Simulation summary

crystal & symmetry & theory & ΔHf [eV atom⁻¹] & observed \\
\hline
Ba3Be4Si4B4O21 & Pmn21 & r²SCAN & -3.02 & - \\
SnGe2Te3 & P3m1 & r2SCAN+rVV10 & -0.10 & - \\
YBiAl2O6 & Pmn21 & r²SCAN & -2.93 & - \\
InAlS2 & I4/mcm & r2SCAN+rVV10 & -0.93 & - \\
MnNbBO5 & P-1 & r2SCAN+U & -2.63 & - \\
MgPt2O4 & P42/mmc & r²SCAN & -1.02 & - \\
CsAuSiTe3 & P213 & r2SCAN+rVV10 & -0.39 & - \\
Mg5Al6O14 & P-1 & r²SCAN & -3.17 & - \\
IrSbTe & P213 & r2SCAN+D4 & -0.49 & - \\
zinc-blende aluminum phosphide & F-43m & r2SCAN+rVV10 & -0.73 & formation enthalpy = -166.6 kJ/mol (sphalerite) \\
Cu3Fe4AuO8 & R-3m & PBE0 & -1.23 & - \\
Mo4Sb6Te17 & P312 & r2SCAN+rVV10 & -0.18 & - \\
CaLa2Se4 & I-42d & HSEsol & -2.30 & - \\
Y6Bi2O6Te & I4/mmm & r²SCAN & -3.05 & - \\
Al3BC & Pnma & HSEsol & -0.17 & - \\
LiAlGe2Si5As2 & P3m1 & r²SCAN & -0.19 & - \\